DFT-PBEsol predicts that a substitutional Zn impurity at the Ag site in BaSr₂Ag₆ (P6/mmm, hexagonal) (1 in 18) has a ΔE_sub of 0.01 eV.
DFT-HSE06 predicts that a substitutional As impurity at the Sb site in Hf₅Ga₂Sb (Fmmm, orthorhombic) (1 in 4) has a ΔE_sub of -0.46 eV.
DFT-PBEsol gives a substitutional Ge impurity at the Si site in CaRuPtSi₂ (I4̄m2, tetragonal) (1 in 10) a ΔE_sub of 0.53 eV.
r2SCAN+D3(BJ) gives B substituting for C (next to 2 Hf and 4 Zr) in HfZr6C2N5 (Imm2) (1 in 4) a ΔE_sub of 0.87 eV.